Relaxed structures from a DFT study of N on C's site at the 90° Shockley partial in C (Fd-3m)

They can include metastable forms and reference structures, such as a clean host or a free molecule. Learned potentials proposed many of the starting structures, and made any amorphous part.

The defect in the dipole's cell (C575N, charge +1), relaxed in r2SCAN:
576
Lattice="12.3639 -12.4029 0.0097 13.8274 12.4029 -0.0127 0 0 10.0687" pbc="T T T"
C 12.92 -10.569 0.016
C 14.333 -10.037 0.017
C 9.908 -8.523 0.013
C 14.275 -8.493 0.013
C 11.36 -7.992 0.012
C 15.699 -7.961 0.009
C 6.918 -6.463 0.012
C 11.338 -6.44 0.01
C 15.687 -6.435 0.008
C 8.393 -5.927 0.004
C 12.798 -5.925 0.009
C 12.818 -4.38 0.008
C 17.145 -4.411 0.009
C 14.286 -3.873 0.007
C 18.59 -3.927 0.014
C 5.4 -3.848 0.004
C 9.896 -3.842 0.006
C 18.641 -2.405 0.045
C 22.824 -2.42 -0.001
C 9.96 -2.288 0.008
C 14.357 -2.331 0.001
C 2.358 -1.814 0.016
C 11.479 -1.789 0.007
C 2.192 -0.247 0.033
C 11.63 -0.244 0.017
C 0.703 0.264 0.016
C 4.979 0.317 0.047
C 13.117 0.261 0.003
C 13.256 1.806 0.005
C 22.367 1.762 0.007
C 4.832 1.892 0.007
C 8.998 1.93 0.018
C 19.259 2.229 0.034
C 14.746 2.313 0.001
C 23.805 2.33 0.005
C 10.431 2.377 0.007
C 19.266 3.815 0.016
C 10.486 3.902 0.005
C 14.817 3.859 0.002
C 11.933 4.395 0.003
C 16.302 4.363 0.003
C 20.755 4.351 0.006
C 7.638 5.947 -0.002
C 11.955 5.927 0.003
C 16.318 5.921 0.002
C 9.079 6.436 0.011
C 13.4 6.44 0.001
C 17.788 6.443 0.004
C 9.076 7.946 0.024
C 13.382 7.982 -0.001
C 17.767 8.009 -0.001
C 10.501 8.463 -0.003
C 14.82 8.505 -0.002
C 14.754 10.052 -0.002
C 11.853 10.543 -0.011
C 20.073 -1.929 0.108
C 8.776 0.447 0.174
C 20.404 -0.45 0.411
C 7.273 0.458 0.843
C 21.895 -0.446 1.088
C 6.946 1.944 1.139
C 7.661 -3.814 1.234
C 7.673 -2.233 1.204
C 9.264 -1.739 1.25
C 18.101 -0.318 1.234
C 15.298 0.242 1.241
C 24.735 0.245 1.248
C 8.327 2.475 1.249
C 5.48 4.458 1.231
C 10.745 -10.587 1.27
C 12.172 -10.052 1.273
C 12.105 -8.505 1.271
C 16.423 -8.47 1.262
C 9.146 -8.026 1.271
C 13.542 -7.982 1.27
C 9.127 -6.45 1.266
C 13.523 -6.44 1.268
C 17.841 -6.439 1.255
C 19.283 -5.955 1.264
C 6.178 -5.939 1.271
C 10.601 -5.926 1.269
C 14.969 -5.925 1.266
C 19.292 -4.455 1.279
C 10.617 -4.365 1.267
C 14.991 -4.391 1.265
C 6.169 -4.347 1.26
C 20.721 -3.967 1.313
C 12.103 -3.86 1.267
C 16.443 -3.894 1.265
C 16.505 -2.358 1.262
C 3.128 -2.321 1.275
C 12.173 -2.313 1.267
C 17.951 -1.876 1.268
C 22.114 -1.942 1.258
C 4.588 -1.761 1.283
C 13.666 -1.807 1.262
C 13.801 -0.263 1.255
C 4.434 -0.199 1.344
C 9.517 -0.189 1.312
C 2.889 0.292 1.304
C 10.975 0.283 1.283
C 19.904 1.699 1.335
C 11.103 1.832 1.269
C 15.45 1.784 1.253
C 2.71 1.855 1.269
C 21.535 2.22 1.271
C 12.567 2.33 1.265
C 16.979 2.274 1.255
C 4.098 2.403 1.26
C 17.033 3.834 1.259
C 21.491 3.819 1.262
C 12.637 3.872 1.262
C 8.346 3.96 1.258
C 18.528 4.338 1.274
C 9.785 4.426 1.263
C 14.103 4.379 1.261
C 9.8 5.937 1.268
C 14.125 5.925 1.26
C 18.532 5.924 1.264
C 11.236 6.44 1.262
C 15.586 6.441 1.259
C 11.223 7.966 1.261
C 15.565 7.994 1.258
C 12.648 8.493 1.257
C 17.019 8.527 1.259
C 12.588 10.033 1.251
C 14 10.567 1.254
C 13.85 12.137 1.254
C 20.715 -2.472 1.352
C 19.553 0.159 1.47
C 7.371 -0.158 2.317
C 22.488 0.199 2.443
C 6.204 2.47 2.435
C 12.922 -10.568 2.531
C 14.334 -10.035 2.534
C 9.903 -8.528 2.527
C 14.275 -8.494 2.529
C 11.358 -7.996 2.528
C 15.699 -7.969 2.525
C 6.917 -6.464 2.528
C 11.337 -6.442 2.526
C 15.685 -6.443 2.524
C 8.39 -5.924 2.522
C 12.797 -5.926 2.526
C 17.122 -5.939 2.518
C 12.818 -4.381 2.525
C 17.137 -4.429 2.524
C 8.395 -4.339 2.512
C 18.575 -3.963 2.528
C 14.285 -3.873 2.523
C 5.432 -3.819 2.524
C 9.891 -3.836 2.526
C 18.598 -2.479 2.538
C 22.822 -2.405 2.526
C 9.944 -2.277 2.53
C 14.355 -2.331 2.52
C 5.389 -2.22 2.515
C 2.349 -1.817 2.529
C 11.473 -1.785 2.531
C 15.818 -1.832 2.517
C 7.02 -1.698 2.451
C 15.947 -0.284 2.503
C 24.033 -0.294 2.481
C 2.186 -0.246 2.538
C 11.624 -0.243 2.546
C 17.405 0.189 2.475
C 0.708 0.264 2.522
C 13.122 0.262 2.53
C 17.66 1.739 2.536
C 13.259 1.806 2.522
C 22.335 1.761 2.503
C 4.807 1.942 2.526
C 8.966 1.879 2.517
C 14.75 2.312 2.517
C 23.795 2.32 2.511
C 10.417 2.354 2.525
C 10.478 3.892 2.522
C 14.82 3.858 2.518
C 6.201 3.966 2.473
C 20.754 4.347 2.526
C 11.93 4.389 2.521
C 16.305 4.363 2.518
C 7.631 4.455 2.509
C 11.953 5.923 2.52
C 16.322 5.924 2.517
C 7.638 5.955 2.52
C 9.081 6.437 2.531
C 13.399 6.438 2.518
C 17.796 6.449 2.52
C 9.078 7.943 2.545
C 13.381 7.98 2.516
C 17.777 8.026 2.515
C 10.499 8.468 2.524
C 14.818 8.503 2.515
C 14.75 10.05 2.513
C 11.847 10.547 2.506
C 19.976 -1.945 2.647
C 8.823 0.318 2.554
C 19.25 2.233 2.582
C 19.262 3.813 2.552
C 5.028 0.445 2.698
C 19.649 -0.458 2.944
C 6.52 0.453 3.376
C 18.146 -0.449 3.612
C 21.944 -0.318 3.74
C 6.848 1.933 3.671
C 10.737 -10.59 3.783
C 12.168 -10.054 3.788
C 12.102 -8.507 3.787
C 16.421 -8.465 3.788
C 9.156 -8.01 3.787
C 13.54 -7.984 3.787
C 9.134 -6.443 3.782
C 13.522 -6.442 3.785
C 17.843 -6.439 3.775
C 6.177 -5.94 3.786
C 10.604 -5.922 3.784
C 14.967 -5.929 3.783
C 19.284 -5.949 3.788
C 6.168 -4.351 3.78
C 10.62 -4.365 3.783
C 14.988 -4.398 3.782
C 19.292 -4.446 3.797
C 20.725 -3.957 3.819
C 12.105 -3.86 3.783
C 16.435 -3.904 3.78
C 7.657 -3.815 3.77
C 16.49 -2.379 3.779
C 3.118 -2.33 3.781
C 12.176 -2.315 3.784
C 7.666 -2.23 3.752
C 17.922 -1.93 3.767
C 22.09 -1.893 3.779
C 4.556 -1.762 3.779
C 13.666 -1.807 3.78
C 9.226 -1.74 3.809
C 13.804 -0.262 3.782
C 4.285 -0.192 3.841
C 15.29 0.243 3.768
C 24.729 0.246 3.753
C 2.839 0.286 3.807
C 10.926 0.289 3.818
C 11.094 1.832 3.788
C 15.444 1.788 3.779
C 2.705 1.859 3.787
C 12.566 2.327 3.781
C 16.962 2.286 3.777
C 21.582 2.292 3.792
C 4.098 2.419 3.787
C 8.291 2.395 3.759
C 17.027 3.841 3.78
C 21.523 3.848 3.782
C 8.329 3.924 3.768
C 12.637 3.871 3.779
C 18.523 4.348 3.792
C 9.775 4.408 3.779
C 14.104 4.378 3.777
C 5.483 4.455 3.752
C 9.793 5.927 3.784
C 14.125 5.923 3.776
C 18.53 5.926 3.782
C 11.235 6.433 3.778
C 15.585 6.438 3.776
C 11.223 7.959 3.777
C 15.563 7.991 3.773
C 12.647 8.491 3.773
C 17.015 8.522 3.773
C 12.589 10.035 3.769
C 14.002 10.567 3.77
C 13.855 12.137 3.76
C 20.716 -2.452 3.852
C 9.371 -0.194 3.858
C 20.127 1.724 3.858
C 20.495 0.178 3.989
C 6.427 -0.178 4.831
C 9.908 -8.523 5.047
C 14.274 -8.493 5.047
C 11.36 -7.993 5.047
C 15.699 -7.961 5.043
C 6.918 -6.463 5.047
C 11.337 -6.44 5.044
C 15.687 -6.435 5.042
C 8.393 -5.927 5.038
C 12.797 -5.925 5.044
C 17.128 -5.929 5.036
C 12.818 -4.38 5.043
C 17.146 -4.41 5.04
C 8.4 -4.349 5.028
C 14.285 -3.873 5.04
C 5.4 -3.848 5.038
C 9.897 -3.842 5.04
C 22.823 -2.421 5.034
C 5.341 -2.292 5.028
C 9.96 -2.288 5.043
C 14.356 -2.329 5.039
C 11.48 -1.789 5.041
C 15.827 -1.833 5.03
C 6.796 -1.724 4.963
C 15.995 -0.29 5.001
C 24.083 -0.288 5.014
C 17.55 0.194 4.96
C 22.637 0.191 4.98
C 0.703 0.264 5.05
C 13.118 0.26 5.038
C 17.698 1.739 5.011
C 13.256 1.806 5.04
C 22.367 1.762 5.041
C 4.832 1.892 5.041
C 14.746 2.313 5.036
C 23.805 2.329 5.039
C 10.431 2.377 5.041
C 6.206 2.45 4.968
C 10.486 3.902 5.039
C 14.818 3.858 5.037
C 6.197 3.956 5.001
C 7.63 4.445 5.024
C 11.934 4.395 5.037
C 16.303 4.363 5.038
C 20.754 4.35 5.041
C 7.637 5.949 5.033
C 11.955 5.927 5.037
C 16.319 5.921 5.037
C 9.079 6.437 5.046
C 13.4 6.44 5.035
C 17.788 6.442 5.038
C 13.382 7.982 5.033
C 17.767 8.009 5.033
C 10.501 8.463 5.032
C 14.82 8.505 5.033
C 14.754 10.052 5.032
C 11.852 10.543 5.024
C 12.919 -10.569 5.05
C 14.333 -10.037 5.052
C 18.592 -3.925 5.052
C 18.633 -2.398 5.061
C 20.073 -1.933 5.148
C 2.358 -1.814 5.05
C 2.192 -0.247 5.067
C 11.631 -0.244 5.051
C 4.979 0.317 5.081
C 8.998 1.93 5.052
C 19.257 2.229 5.068
C 19.266 3.814 5.051
C 9.075 7.946 5.058
C 8.776 0.447 5.208
C 20.403 -0.454 5.444
C 7.273 0.458 5.877
C 21.894 -0.445 6.123
C 7.673 -2.233 6.238
C 6.946 1.944 6.173
C 10.746 -10.587 6.304
C 12.172 -10.051 6.307
C 12.105 -8.505 6.305
C 16.423 -8.47 6.296
C 9.146 -8.027 6.305
C 13.542 -7.982 6.304
C 9.127 -6.45 6.3
C 13.523 -6.44 6.302
C 17.841 -6.439 6.289
C 19.283 -5.954 6.302
C 6.178 -5.939 6.305
C 10.601 -5.926 6.303
C 14.969 -5.925 6.3
C 19.291 -4.453 6.31
C 10.617 -4.365 6.302
C 14.991 -4.391 6.299
C 6.169 -4.347 6.294
C 20.721 -3.968 6.348
C 12.103 -3.86 6.302
C 16.443 -3.894 6.297
C 7.661 -3.814 6.269
C 16.504 -2.358 6.292
C 3.128 -2.321 6.309
C 12.173 -2.314 6.303
C 17.95 -1.876 6.303
C 22.114 -1.942 6.296
C 4.588 -1.761 6.318
C 13.665 -1.807 6.297
C 9.264 -1.739 6.284
C 13.8 -0.263 6.29
C 18.099 -0.319 6.263
C 9.517 -0.189 6.346
C 15.297 0.242 6.273
C 24.736 0.245 6.282
C 2.889 0.293 6.339
C 10.975 0.283 6.317
C 11.103 1.832 6.303
C 15.451 1.784 6.289
C 2.71 1.855 6.303
C 21.535 2.22 6.305
C 12.567 2.329 6.299
C 16.98 2.273 6.29
C 4.098 2.403 6.294
C 8.327 2.475 6.283
C 17.033 3.834 6.295
C 21.491 3.818 6.297
C 12.637 3.872 6.297
C 8.346 3.961 6.293
C 18.528 4.338 6.309
C 9.785 4.426 6.297
C 14.103 4.379 6.295
C 5.48 4.458 6.266
C 9.8 5.937 6.302
C 14.125 5.925 6.294
C 18.532 5.924 6.299
C 11.237 6.44 6.296
C 15.586 6.441 6.294
C 11.224 7.966 6.295
C 15.565 7.994 6.292
C 12.648 8.493 6.291
C 17.019 8.527 6.293
C 12.588 10.033 6.286
C 14 10.567 6.289
C 13.85 12.137 6.289
C 20.716 -2.473 6.382
C 4.434 -0.199 6.378
C 19.904 1.698 6.369
C 19.55 0.157 6.501
C 7.37 -0.158 7.351
C 8.395 -4.339 7.546
C 5.389 -2.22 7.55
C 15.823 -1.83 7.547
C 7.02 -1.698 7.486
C 15.945 -0.283 7.538
C 24.034 -0.294 7.516
C 17.402 0.181 7.506
C 22.489 0.199 7.477
C 22.335 1.761 7.537
C 23.796 2.321 7.545
C 6.204 2.47 7.47
C 6.201 3.966 7.507
C 7.631 4.454 7.544
C 17.777 8.026 7.55
C 14.818 8.504 7.55
C 14.751 10.05 7.547
C 11.848 10.547 7.541
C 12.922 -10.568 7.566
C 14.334 -10.035 7.569
C 9.903 -8.528 7.562
C 14.275 -8.494 7.563
C 11.358 -7.995 7.562
C 15.699 -7.968 7.559
C 6.917 -6.464 7.563
C 11.337 -6.442 7.561
C 15.685 -6.442 7.558
C 8.39 -5.924 7.556
C 12.797 -5.926 7.56
C 17.123 -5.94 7.552
C 12.818 -4.381 7.559
C 17.135 -4.429 7.555
C 18.572 -3.962 7.569
C 14.285 -3.873 7.557
C 5.432 -3.819 7.558
C 9.891 -3.836 7.56
C 18.601 -2.478 7.562
C 22.824 -2.405 7.561
C 9.944 -2.277 7.565
C 14.354 -2.333 7.557
C 2.35 -1.817 7.563
C 11.472 -1.785 7.566
C 2.187 -0.246 7.573
C 11.624 -0.243 7.58
C 0.708 0.264 7.556
C 8.823 0.318 7.588
C 13.121 0.262 7.564
C 17.663 1.738 7.575
C 13.259 1.806 7.557
C 4.807 1.942 7.56
C 8.966 1.879 7.551
C 19.252 2.233 7.617
C 14.75 2.312 7.552
C 10.417 2.354 7.559
C 19.262 3.814 7.586
C 10.478 3.891 7.556
C 14.82 3.859 7.552
C 20.755 4.347 7.56
C 11.93 4.389 7.555
C 16.305 4.363 7.553
C 11.953 5.923 7.554
C 16.321 5.925 7.552
C 7.638 5.954 7.555
C 9.082 6.437 7.565
C 13.399 6.438 7.552
C 17.796 6.449 7.554
C 9.079 7.942 7.579
C 13.381 7.98 7.55
C 10.5 8.468 7.558
C 19.976 -1.944 7.687
C 5.028 0.445 7.732
C 19.65 -0.462 7.98
C 6.52 0.453 8.411
C 18.153 -0.443 8.646
C 6.848 1.933 8.705
C 10.738 -10.589 8.817
C 12.168 -10.053 8.822
C 12.103 -8.506 8.822
C 16.421 -8.465 8.823
C 9.156 -8.01 8.822
C 13.541 -7.983 8.821
C 9.134 -6.443 8.816
C 13.522 -6.441 8.819
C 17.843 -6.439 8.809
C 19.284 -5.951 8.822
C 6.177 -5.94 8.821
C 10.604 -5.922 8.818
C 14.969 -5.928 8.817
C 6.168 -4.351 8.814
C 10.62 -4.365 8.817
C 14.987 -4.394 8.817
C 19.294 -4.447 8.831
C 12.105 -3.86 8.818
C 16.442 -3.906 8.814
C 7.657 -3.815 8.804
C 16.483 -2.382 8.81
C 3.118 -2.33 8.816
C 12.176 -2.315 8.818
C 7.665 -2.23 8.786
N 17.921 -1.931 8.797
C 22.091 -1.893 8.813
C 4.556 -1.762 8.814
C 13.666 -1.807 8.814
C 9.225 -1.74 8.844
C 13.803 -0.261 8.817
C 21.944 -0.317 8.773
C 15.289 0.244 8.803
C 24.73 0.246 8.787
C 2.839 0.286 8.841
C 11.094 1.832 8.822
C 15.443 1.789 8.813
C 2.705 1.859 8.821
C 12.566 2.328 8.815
C 16.962 2.286 8.812
C 21.583 2.293 8.826
C 4.098 2.418 8.821
C 8.291 2.394 8.793
C 17.027 3.841 8.814
C 21.523 3.848 8.816
C 8.329 3.923 8.802
C 12.637 3.871 8.813
C 18.523 4.348 8.827
C 9.775 4.408 8.813
C 14.103 4.378 8.812
C 5.483 4.454 8.786
C 9.794 5.927 8.818
C 14.125 5.923 8.811
C 18.53 5.927 8.816
C 11.235 6.433 8.812
C 15.585 6.439 8.81
C 11.224 7.959 8.811
C 15.563 7.991 8.808
C 12.648 8.491 8.808
C 17.015 8.522 8.807
C 12.59 10.035 8.803
C 14.003 10.567 8.804
C 13.855 12.137 8.795
C 20.727 -3.959 8.853
C 20.718 -2.454 8.887
C 4.285 -0.192 8.875
C 9.371 -0.194 8.892
C 10.926 0.289 8.852
C 20.129 1.725 8.892
C 20.496 0.179 9.026
C 6.427 -0.178 9.865
C 6.796 -1.724 9.997
C 15.995 -0.289 10.035
C 24.084 -0.288 10.048
C 17.547 0.186 10
C 22.637 0.192 10.014
C 17.7 1.738 10.042
C 6.206 2.45 10.002
C 6.197 3.956 10.036
C 17.128 -5.931 10.07
C 8.399 -4.349 10.062
C 5.341 -2.292 10.063
C 15.835 -1.83 10.068
C 7.63 4.444 10.058
